{"compound": "Mg₃NiPd₂In₃", "space_group": "P-62m", "method": "r2SCAN meta-GGA", "imaginary dielectric function ε2 (interband only) at 3 eV": 13, "imaginary dielectric function ε2 (interband only) at 5 eV": 4.5}
{"compound": "La₆AsP₂Te₃", "space_group": "C2/m", "method": "r2SCAN+rVV10", "imaginary dielectric function ε2 (interband only) at 3 eV": 5.8, "imaginary dielectric function ε2 (interband only) at 5 eV": 8.7}
{"compound": "SrCa3Pd8", "space_group": "R3m", "method": "r2SCAN meta-GGA", "imaginary dielectric function ε2 (interband only) at 0.5 eV": 28, "imaginary dielectric function ε2 (interband only) at 0.75 eV": 35, "imaginary dielectric function ε2 (interband only) at 1 eV": 37, "imaginary dielectric function ε2 (interband only) at 1.25 eV": 35, "imaginary dielectric function ε2 (interband only) at 1.5 eV": 31, "imaginary dielectric function ε2 (interband only) at 2 eV": 17}
{"compound": "Mn2NiPtN", "space_group": "P4/mmm", "method": "r2SCAN meta-GGA", "imaginary dielectric function ε2 (interband only) at 0.5 eV": 26, "imaginary dielectric function ε2 (interband only) at 0.75 eV": 26, "imaginary dielectric function ε2 (interband only) at 1 eV": 26, "imaginary dielectric function ε2 (interband only) at 1.25 eV": 31, "imaginary dielectric function ε2 (interband only) at 1.5 eV": 28, "imaginary dielectric function ε2 (interband only) at 2 eV": 20}
{"compound": "Ca₃Y₃Ni₄", "space_group": "Amm2", "method": "r2SCAN meta-GGA", "imaginary dielectric function ε2 (interband only) at 3 eV": 10, "imaginary dielectric function ε2 (interband only) at 5 eV": 3.0}
{"compound": "Sr2Au", "space_group": "Pnma", "method": "r2SCAN meta-GGA", "imaginary dielectric function ε2 (interband only) at 3 eV": 2.9, "imaginary dielectric function ε2 (interband only) at 5 eV": 4.8}
{"compound": "Zr₂Pd₂Al", "space_group": "P4/mbm", "method": "r2SCAN meta-GGA", "imaginary dielectric function ε2 (interband only) at 3 eV": 15, "imaginary dielectric function ε2 (interband only) at 5 eV": 9.2}
{"compound": "Sc5Pd4Pt", "space_group": "P4/mmm", "method": "r2SCAN meta-GGA", "imaginary dielectric function ε2 (interband only) at 0.5 eV": 9.2, "imaginary dielectric function ε2 (interband only) at 0.75 eV": 8.0, "imaginary dielectric function ε2 (interband only) at 1 eV": 15, "imaginary dielectric function ε2 (interband only) at 1.25 eV": 9.1, "imaginary dielectric function ε2 (interband only) at 1.5 eV": 6.8, "imaginary dielectric function ε2 (interband only) at 2 eV": 4.8}